According to r2SCAN+rVV10, Ir(111) (Fm-3m) on top of HfO2(101) (P42/nmc) (remark: this method failed a lab check: work of separation) has a work of separation W_sep of 1.55 J m⁻². At the r2SCAN+rVV10 level, Ra(110) (Im-3m) on top of LaP(100) (Fm-3m) (remark: this method failed a lab check: work of separation) shows a work of separation W_sep of 0.96 J m⁻². At the r2SCAN+rVV10 level, HfO2(001) (P42/nmc) on top of KF(100) (Fm-3m) shows a work of separation W_sep of 0.86 J m⁻², a smallest cross-interface atomic separation of 2.50 Å and an interface dipole barrier of 2.81 eV. According to r2SCAN+rVV10, LiPd(10-10) (P-6m2) on top of LaYO3(100) (Pnma) (remark: this method failed a lab check: work of separation) has a work of separation W_sep of 1.49 J m⁻².